α-cristobalite SiO2(101) surface with 4.9 single silanol groups per nm², band of the symmetric Si-H stretch of SiH2 bonded to Cl and O (one mode per cell) at the reacting site after the step O-SiMe3* + SiH2Cl2 → O-SiH2Cl* + SiMe3Cl (earlier: SiMe3(NMe2) binds at O-H and loses NMe2 as HNMe2), supercell cross-section 1.6 nm² by rev-vdW-DF2 (remark: not checked against measurements; the product may have lower forms) → IR intensity per cell with the field normal to the surface 18 km/mol
chd* → cyclo[CH2CHCHCHCHCH]* + H* on Ir(111) with 2.9 CH2CHCH2 nm⁻² preadsorbed, 1.03 nm² cell, chd: 1,3-cyclohexadiene by harmonic transition-state theory on RPBE//rev-vdW-DF2 (remark: the layer rearranges into a higher form than its reference, and a lower one may exist; any barrier to entering the layer is left out; may be too fast, as any rise to the separated fragments isn't counted) → log10 of the reactive sticking coefficient at 300 °C, neglecting site blocking by the layer -19.1
hydrogenated amorphous silicon carbide (SiC:H) with 42% H (modelled as Si40C44H60), reaction Si-CH3 + H2S → Si-SH + CH4 of one molecule with one Si-CH3 bond, at one 1.89 Å bond picked for a low product, with the attacked Si bonded to 4 C, and the leaving C to 3 H and 1 Si at angles of 104°, 109° and 122° to the bond, at the transition state by r²SCAN+rVV10 (remark: the glass is a bond-switching model; the highest of 2 saddles) → net charge on the attacked Si by Bader partitioning 2.59 e, Bader charge of the leaving carbon -0.52 e, QTAIM charge of the molecule's S atom -0.43 e, net atomic charge of the transferred H from Bader analysis 0.24 e
OH-terminated α-Al2O3(0001) with 15.3 bridging OH nm⁻², band of the bend of OH bonded to two Al (the higher in wavenumber of 2 such; 2 modes per cell) at the reacting site before the step O-SiMe3* + TiCl4 → O-TiCl3* + SiMe3Cl (earlier: SiMe3(NMe2) binds at O-H and loses NMe2 as HNMe2), supercell cross-section 1.4 nm² by rev-vdW-DF2 (remark: not checked against measurements) → IR intensity per cell with the field normal to the surface 82 km/mol
zirconium diboride (P6/mmm), Mn on the B site (Mn_B), rich limits from the elemental reference phases or the onset of spontaneous vacancy formation, neglecting secondary compound phases by DFT-r2SCAN (remark: not checked against measurements; may not be converged with the cell's size) → defect formation energy of dissolved Mn, Zr-rich chemical potentials, bulk Mn reference 3.20 eV, defect formation energy of dissolved Mn, B-rich chemical potentials, bulk Mn reference 4.79 eV
non-crystalline In-Zn oxide of metal composition In:Zn = 1:3, O atom (bonded to 1 In and 3 Zn; 3.63 Å from the defect) at interstitial H (charge -1; as H on metal; nearest metals Zn at 1.6 Å, Zn at 1.7 Å, In at 3.0 Å, Zn at 3.0 Å and In at 3.1 Å) by DFT-r2SCAN (remark: not checked against measurements; a learned potential made the glass; the structure isn't a minimum in HSE06; usually not the lowest form at this charge; without the cell's charged background, about 0.2 eV higher per unit of positive charge; with the core hole its sign may differ) → initial-state O 1s core-level binding energy shift relative to the O average in the defect-free film -0.42 eV, initial-state contribution to the O 1s binding energy shift, referenced to the same atom with no defect present -0.03 eV
gaseous Co(allyl)(CO)2, name: (allyl)dicarbonylcobalt by binary-encounter-Bethe (BEB) theory on Hartree-Fock orbitals with an ωB97M-V threshold (remark: not checked against measurements; its ionization threshold is unsure) → electron-impact ionisation rate coefficient for Maxwellian electrons at kT = 2 eV 5.7e-16 m³/s, electron-impact ionisation rate coefficient for Maxwellian electrons at kT = 3 eV 3.4e-15 m³/s, electron-impact ionisation rate coefficient for Maxwellian electrons at kT = 5 eV 1.9e-14 m³/s
MgCl2(10-14), reaction Mg* + dmpe(g) → Mg(dmpe)* (dmpe = 1,2-bis(dimethylphosphino)ethane) at a top Mg atom (originally bonded to 5 Cl), 1.56 nm² cell by r²SCAN+rVV10 (remark: not checked against measurements) → energy change on ligand uptake -1.85 eV
Si(001)/Si4O5N2 interface, Si dangling bond (backed by three Si, a model of the Pb1 centre) near the interface, 1.0 Å into the Si from interface 2, total charge +1, reaction: Si-H → H in one of that atom's back bonds by DFT-HSE06 (remark: one path at one site in one model; the bonds that change differ from those named; this method missed its lab check) → activation energy of the reverse reaction 0.44 eV
unsupported 6-cation-layer (100) slab cleaved from ferroelectric o-ZrO2 (Pca21), c is the polar axis, 1×2 cell, bare, 2 Sc substituting Zr plus 1 missing O per 51 Å² cell, in the film's middle layers by r²SCAN+rVV10 (remark: not checked against measurements; the k-mesh can miss a band edge) → ionization energy (IE) on the side with the higher vacuum energy 7.59 eV, surface ionization potential on the side where the vacuum level lies lower 7.39 eV, χ (face with higher E_vac) 3.75 eV, EA (lower-vacuum-level face) 3.55 eV, calculated energy gap (counting any surface states) 3.84 eV
non-crystalline Ga-Zn oxide of metal composition Ga:Zn = 5:1, O atom (bonded to 2 Ga and 1 Zn; 2.59 Å from the defect) at interstitial H (charge -1; as H on metal; nearest metals Ga at 1.6 Å, Ga at 2.3 Å, Ga at 2.8 Å, Ga at 2.9 Å and Zn at 3.0 Å) by LAK on r²SCAN geometries (remark: such values missed their lab check; a learned potential made the glass; usually not the lowest form at this charge) → nuclear quadrupole coupling constant C_Q of ¹⁷O 5.11 MHz
shorted capacitor of tetragonal (P42/nmc) Hf0.5Zr0.5O2 (100) between RuAl(110) electrodes, 8 cation planes thick, ordered alloy, clamped to the polar phase's lattice, pseudocubic indices, fourfold axis in the plane along the polar phase's long axis, CsCl-type RuAl strained to fit the film, abrupt single-domain model, planes counted from an interface, mean of both sides by r²SCAN+rVV10 (remark: not checked against measurements) → PDOS of cation plane 1 at the Fermi level 0.0855 per eV per cation, PDOS of cation plane 2 at the Fermi level 0.00515 per eV per cation, PDOS of cation plane 3 at the Fermi level 0.000355 per eV per cation, PDOS of cation plane 4 at the Fermi level 3.5e-05 per eV per cation
(001)-oriented ferroelectric KNbO3 film (P4mm) sandwiched between short-circuited VN(001) electrodes, 16 cation planes thick, ending in NbO2 below and KO above, rock-salt VN strained to fit the film, started as one domain, polarized away from the top interface, planes counted from the interface that the polarization points away from by r²SCAN+rVV10 (remark: not checked against measurements) → avg. cation Bader charge, cation plane no. 7 0.83 e, avg. cation Bader charge, cation plane no. 8 2.84 e, avg. cation Bader charge, cation plane no. 9 0.83 e, avg. cation Bader charge, cation plane no. 10 2.84 e, avg. cation Bader charge, cation plane no. 11 0.83 e, avg. cation Bader charge, cation plane no. 12 2.84 e
the reaction Al(CH3)2Cl* → Al(CH3)Cl* + CH3* on Al-terminated Al3Ti(110) precovered with 3.6 CH3CH(CH3)O per nm², 1.4 nm² cell by rev-vdW-DF2 (remark: this method missed its lab check on clean surfaces' barriers; the layer rearranges into a higher form than its reference, and a lower one may exist; an adsorbed state may be short-lived; no saddle, and the path may rise further) → energy barrier of the proposed pathway from the adsorbed reactant 0.39 eV
zircon (ZrSiO4), defect pair of F on the O site and a H interstitial defect (F_O–H_i), charge -1, spin 1/2, about C1 symmetry, nucleus: Si with 1 H at 1.46 Å, 3 O at 1.65 to 1.68 Å and 1 F at 1.96 Å, 3.63 Å from the atom with the most spin by DFT-HSE06 (remark: the isotropic part lacks core polarization) → ²⁹Si principal hyperfine coupling constant (smallest in magnitude) -60.9 MHz, ²⁹Si principal hyperfine coupling constant (intermediate in magnitude) -61.1 MHz, silicon-29 hyperfine interaction along the principal axis of strongest coupling -66.5 MHz
subsurface interstitial O under the TiN(100) surface, the most weakly bound atom of an adsorbed layer of 5.6 O atoms/nm² (4 per cell), with the others left on the surface, most stable site 2.15 to 4.3 Å deep by rev-vdW-DF2 (remark: metastable, as a structure with a displaced host atom lies over 1 eV lower) → lowest of the three vibrational frequencies of O (host atoms fixed) 622 cm^-1, middle of the three vibrational frequencies of O (host atoms fixed) 637 cm^-1, O local vibrational mode (LVM) frequency, highest of three, host frozen 683 cm^-1
amorphous oxide with a metal composition of In:Ga:Zn = 2:1:3, O atom (bonded to 1 In and 3 Zn; 2.80 Å from the defect) at interstitial H (charge -1; as H on metal; nearest metals Zn at 1.6 Å, In at 1.9 Å, Zn at 2.4 Å, Zn at 2.5 Å and Ga at 2.9 Å) by HSE06 on r²SCAN geometries (remark: such values missed their lab check; a learned potential made the glass; usually not the lowest form at this charge) → nuclear quadrupole coupling constant C_Q of ¹⁷O 2.60 MHz
aluminium phosphide (F-43m) by DFT-PBEsol → lattice parameter a 5.472 Å [expt.: a = 5.451 Å (sphalerite, 298 K)]
solid Bi(C3HF6O)3(py)2 (C3HF6O has SMILES [O-]C(C(F)(F)F)C(F)(F)F), molecular crystal, P32, Z = 3 (primitive cell) by r²SCAN-D4//rev-vdW-DF2 (remark: the same calculation in rev-vdW-DF2 missed its lab check on differences between like compounds; melting and decomposition are ignored; this method overstates metal-organics' vapor pressures, on average over tenfold; a very soft mode may overstate the entropy and pressure) → log10 VP (Pa, 25 °C) -5.7, log10 VP (Pa, 125 °C) 0.9, log10 VP (Pa, 175 °C) 3.0, log10 VP (Pa, 225 °C) 4.7, temperature at which the vapour pressure of the solid reaches 1 Torr 426 K
hydroxylated monoclinic ZrO2(-111), with 4.5 bridging OH per nm², N atom (bonded to 2 C and Zr; one of 2 alike) of intact adsorbed Zr(NEtMe)4, coverage 0.75 per nm² by r²SCAN on r²SCAN+rVV10 geometries (remark: a bond of the surface opens) → Bader charge on N in the ground state -1.27 e, final-state partial charge on N from Bader analysis, including the charge of the core hole -1.20 e, screening electrons gained by the adsorbate with the core hole (Bader count, which overstates charge transfer) 0.20, CLS_max − CLS_min for N 1s over like atoms (initial state) 0.10 eV
vanadium trialuminide (I4/mmm), defect pair of an O interstitial defect and an Al vacancy (O_i–Vac_Al), Al vacancy on the 4d site, D0_22 structure by r²SCAN + defect scattering theory (remark: not checked against measurements; only the initial slope, as a whole at.% may add far less; may not be converged with the cell's size; it's magnetic in only some functionals) → direction-averaged residual resistivity per atomic percent in the dilute limit 400 μΩ cm per at.%, Δρ0,a/c in the dilute limit 472 μΩ cm per at.%, residual resistivity increase per at.% of defects along [001], dilute limit 256 μΩ cm per at.%
luzonite AlAs4Ga3, Pt on the Ga site (Pt_Ga), chemically ordered alloy by DFT-HSE06 → luminescence band width at room temperature for capture of an electron by the defect with charge 0 0.23 eV
atomic H adsorbed on Al/Rh-terminated RhAl(110) precovered with 2.0 Al(CH3) per nm², 1.01 nm² cell by optB88-vdW//rev-vdW-DF2 (remark: the same calculation in rev-vdW-DF2 missed its lab check on clean surfaces) → ΔEf (vs. H2(g)) -0.42 eV, ΔΔE_ads vs. clean surface (positive = weaker binding) 0.02 eV
bare SnO2(110) in the rutile structure, ordered monolayer of the thiol C7H8S (R-SH → RS* + H*, R = benzyl, H* on a surface anion) by r²SCAN+rVV10 on rev-vdW-DF2 geometries (remark: not checked against measurements; sensitive to the slab's thickness; a small difference, which magnifies errors) → ΔE_rxn per additional molecule for a coverage change from 2.33 to 3.11 nm⁻² (exothermic if negative) -2.0 eV, ΔE_rxn per additional molecule for a coverage change from 3.11 to 4.66 nm⁻² (exothermic if negative) -0.7 eV